DFT results

intermetallic Fe3Pd2Ni [#74] (ε_biax = -0.8% in the (001) plane) was studied in PBEsol, where its longest Fe–X distance (X = first-shell neighbor) equals 2.743 Å and its (001) out-of-plane strain equals 0.984 %. calcium europium iron silicide (CaEuFe4Si4) [#65] (ε_biax = -3% in the (010) plane) was studied in PBEsol, where its longest Fe–X distance (X = first-shell neighbor) equals 2.261 Å and its (010) out-of-plane strain equals 4.027 %. MnFe6 [C2/m] (+1% uniaxial strain along [010]) was studied in PBEsol (remark: not the ground state; doubtful), where its longest Fe–X distance (X = first-shell neighbor) equals 2.436 Å and its average transverse strain equals -0.243 %. Within PBEsol, MnFeCo3PtNi2 [P2/m] (+1.2% biaxial strain in the (001) plane) is found to have a longest Fe–X distance (X = first-shell neighbor) of 2.563 Å and a (001) out-of-plane strain of -0.766 %. Within PBEsol, intermetallic Fe3CoMn2 [#12] (ε_biax = +1.6% in the (001) plane) (remark: doubtful) is found to have a longest Fe–X distance (X = first-shell neighbor) of 2.499 Å and a (001) out-of-plane strain of -1.103 %. intermetallic FeCo3Pd [#2] was studied in PBEsol, where its longest Fe–X distance (X = first-shell neighbor) equals 2.673 Å. Within PBEsol, CaFeSi2 [Cmcm] (at 10 GPa) is found to have a longest Fe–X distance (X = first-shell neighbor) of 2.294 Å and a volume strain εV of -8.703 %. Within r²SCAN, strontium iron nitride (SrFeN2) [#64] (ε_biax = +2.25% in the (100) plane) is found to have a longest Fe–X distance (X = first-shell neighbor) of 1.888 Å and a (100) out-of-plane strain of -1.487 %. Within rVV10, C14H10Br4FeS9 [#2] is found to have a longest Fe–X distance (X = first-shell neighbor) of 2.373 Å. Within PBEsol, MnFe5GeGa [#38] (+0.5% strain applied along the [010] axis) is found to have a longest Fe–X distance (X = first-shell neighbor) of 2.647 Å and an average transverse strain of -0.165 %. Within PBEsol, intermetallic Fe5Co2Ni [#35] (-1% strain applied along the [100] axis) is found to have a longest Fe–X distance (X = first-shell neighbor) of 2.434 Å and an average transverse strain of 0.433 %. FeSbSe [#14] (ε_biax = +2.4% in the (001) plane) was studied in r²SCAN, where its longest Fe–X distance (X = first-shell neighbor) equals 2.811 Å and its (001) out-of-plane strain equals -0.903 %. Within PBEsol, intermetallic Fe5Pt4Pd [#47] (at 12 GPa) is found to have a longest Fe–X distance (X = first-shell neighbor) of 2.652 Å and a volume strain εV of -4.563 %. Within PBEsol, Fe6Co2Pt3Ni [Amm2] (+2.25% biaxial strain in the (100) plane) is found to have a longest Fe–X distance (X = first-shell neighbor) of 2.938 Å and a (100) out-of-plane strain of -2.990 %. PrFeSiGe [Amm2] was studied in PBEsol, where its longest Fe–X distance (X = first-shell neighbor) equals 2.319 Å. Within r²SCAN, intermetallic MnFe5Pd2 [#47] (ε_biax = +1% in the (001) plane) is found to have a longest Fe–X distance (X = first-shell neighbor) of 3.180 Å and a (001) out-of-plane strain of -1.438 %.